Simulation summary

Bi1 Lu1 O6 Sr2 (space group C2/m), neutral lutetium-on-strontium antisite (Lu_Sr), 30-atom simulation cell, with respect to the elemental phases
functional: r²SCAN+D4
E_f: -1.07 eV

Ge5 Mo3 Si3 V1 (space group Pm), neutral silicon vacancy (Vac_Si) (next to 3 Ge, 4 Mo, 2 Si and 1 V), 24-atom simulation cell, with respect to the elemental phases
functional: r²SCAN
E_f: 3.56 eV

Ag2 Au10 Ca1 (space group P-1), neutral silver vacancy (V_Ag), 26-atom simulation cell, with respect to the elemental phases
functional: r²SCAN
E_f: 0.69 eV

BaPdP (space group P-6m2), neutral Pd vacancy, 24-atom cell, from the pure elements
functional: GGA-PBEsol
E_f: 1.40 eV

As1 B5 Ga2 N6 (space group Cm), neutral nitrogen vacancy (V_N) (site 5 of 6), 42-atom simulation cell, with respect to the elemental phases
functional: PET-OMAD-S+D3(BJ) (machine-learned potential)
E_f: 2.57 eV

Al4 Co2 Ta1 Ti1 (space group Pmm2), neutral titanium vacancy (V_Ti), 32-atom simulation cell, with respect to the elemental phases
functional: MACE-MPA-0 (machine-learned potential)
E_f: 2.71 eV

Co2 Ir1 Sc4 (space group R-3m), neutral cobalt vacancy (V_Co), 28-atom simulation cell, with respect to the elemental phases
functional: GGA-PBEsol
E_f: 0.90 eV

O12 Y6 Zr1 (space group R-3), neutral oxygen vacancy (V_O) (next to 3 Y and 1 Zr), 38-atom simulation cell, with respect to the elemental phases
functional: HSE
remark: doubtful: it includes the strain energy of another functional's geometry
E_f: -1.99 eV

potassium chromium disulfide (space group R3m), neutral sulfur vacancy (V_S) (site 2 of 2), 28-atom simulation cell, with respect to the elemental phases
functional: r²SCAN
E_f: 3.64 eV

Ag1 Ni8 Y3 (space group Cm), neutral nickel vacancy (V_Ni) (site 3 of 4), 36-atom simulation cell, with respect to the elemental phases
functional: r²SCAN+rVV10
E_f: 1.87 eV

Bi1 Te1 Y2 (space group R-3m), neutral tellurium vacancy (V_Te), 28-atom simulation cell, with respect to the elemental phases
functional: GGA-PBEsol
E_f: 3.72 eV

Ca1 Sb1 (space group P-62m), neutral calcium vacancy (V_Ca) (site 2 of 2), supercell size: 36 atoms, chemical potential limit: Sb-rich
functional: GGA-PBEsol
remark: doubtful
E_f: 1.91 eV

C2 Ca2 Ni1 (space group P-3m1), neutral nickel vacancy (V_Ni), 30-atom simulation cell, with respect to the elemental phases
functional: r²SCAN+rVV10
E_f: 1.67 eV

K2 Se3 Sn1 (space group P-1), neutral selenium-on-tin antisite (Se_Sn), 36-atom simulation cell, with respect to the elemental phases
functional: AM05
remark: doubtful: it includes the strain energy of another functional's geometry
E_f: 1.99 eV

HgCdSTe (space group R3m), neutral Cd-on-Hg antisite, 28-atom cell, from the pure elements
functional: AM05
remark: doubtful: it includes the strain energy of another functional's geometry
E_f: -0.73 eV

Ag3 Ga1 In2 Se6 (space group C2), neutral selenium vacancy (V_Se) (site 4 of 6), 24-atom simulation cell, with respect to the elemental phases
functional: r²SCAN
E_f: 2.37 eV

Ti6PdAu (space group Pm-3), neutral Pd vacancy, 32-atom cell, from the pure elements
functional: optB88-vdW
remark: doubtful: it includes the strain energy of another functional's geometry
E_f: 4.04 eV

Ca3 Mn1 Ni1 O6 (space group R-3c), neutral manganese vacancy (V_Mn), 44-atom simulation cell, with respect to the elemental phases
functional: GGA-PBEsol
remark: not the ground state
E_f: 7.03 eV

Co1 In1 Ir1 Sc1 (space group F-43m), neutral indium-on-scandium antisite (In_Sc), 32-atom simulation cell, with respect to the elemental phases
functional: PBEsol+SOC
E_f: 1.85 eV

ordered YGa1.5Al1.5 (space group R-3m), neutral yttrium-on-aluminum antisite (Y_Al), 32-atom simulation cell, with respect to the elemental phases
functional: GGA-PBEsol
E_f: 0.92 eV

ordered PbS0.25Se0.5Te0.25 (space group P2/m), neutral tellurium-on-lead antisite (Te_Pb) (next to 1 S, 3 Se and 2 Te), 32-atom simulation cell, with respect to the elemental phases
functional: HSE
remark: doubtful: it includes the strain energy of another functional's geometry
E_f: 1.76 eV

MgFeIr2 (space group Fm-3m), neutral Ir-on-Mg antisite, 32-atom cell, from the pure elements
functional: r²SCAN
E_f: 1.65 eV

ordered Sn0.25Ge0.25Si0.5Se2 (space group C2), neutral selenium vacancy (V_Se) (site 3 of 4), 48-atom simulation cell, with respect to the elemental phases
functional: DFT-LDA
remark: doubtful: it includes the strain energy of another functional's geometry
E_f: 1.57 eV

O2 Sc1 Sn1 (space group R-3m), neutral tin vacancy (V_Sn), 28-atom simulation cell, with respect to the elemental phases
functional: r²SCAN
E_f: 0.69 eV

ordered YIn1.5Al1.5N4 (space group P-4), neutral aluminum vacancy (V_Al) (site 1 of 2), 32-atom simulation cell, with respect to the elemental phases
functional: MACE-MPA-0 (machine-learned potential)
E_f: 7.56 eV

Ge1 Pt3 Si2 Ti3 (space group Imm2), neutral titanium vacancy (V_Ti) (site 1 of 2), 36-atom simulation cell, with respect to the elemental phases
functional: HSE
remark: doubtful: it includes the strain energy of another functional's geometry
E_f: 5.09 eV

La2Zn4GaAl3 (space group P-4m2), neutral Zn-on-La antisite, 30-atom cell, from the pure elements
functional: BEEF-vdW
remark: doubtful: it includes the strain energy of another functional's geometry
E_f: 3.91 eV

ordered In0.75Ga0.25Te0.5Se0.5 (space group R3m), neutral tellurium vacancy (V_Te) (site 1 of 2), 32-atom simulation cell, with respect to the elemental phases
functional: rVV10
E_f: 1.62 eV

Au3 Pt2 Y3 (space group P31m), neutral gold self-interstitial (Au_i), 24-atom simulation cell, with respect to the elemental phases
functional: HSE
remark: doubtful: it includes the strain energy of another functional's geometry
E_f: 0.07 eV

In1 N1 O1 Zn1 (space group Pca2_1), neutral oxygen vacancy (V_O), 32-atom simulation cell, with respect to the elemental phases
functional: SevenNet-l3i5 (machine-learned potential)
E_f: 4.39 eV

CdSnCl6 (space group R-3), neutral Cd interstitial, 32-atom cell, from the pure elements
functional: PET-MAD-S 1.6 (machine-learned potential)
E_f: -0.70 eV

Bi2 Na1 O6 Sc1 (space group R3), neutral oxygen self-interstitial (O_i), 30-atom simulation cell, with respect to the elemental phases
functional: DFT-LDA
remark: doubtful: it includes the strain energy of another functional's geometry
E_f: 0.24 eV